First-principles data

niningerite (magnesium sulfide) | PBE | formation enthalpy: -1.4 eV atom⁻¹; vs observed: formation enthalpy -346 kJ/mol (298.15 K)
titanium tin carbide MAX phase (P63/mmc, No. 194) | SCAN | V/N: 15 Å3/atom
CeB6 (Pm-3m) | BLYP | Ce spin moment: 0.86 μ_B; vs observed: ordered moment 0.7 μB (CaB6 type, for Ce, 1.3 K)
Sb2O3 (antimony(III) oxide) (Fd-3m, No. 227) | PBEsol | formation enthalpy: -1.3 eV atom⁻¹; vs observed: formation enthalpy -1.445 eV/atom (II, octahedral, 298 K)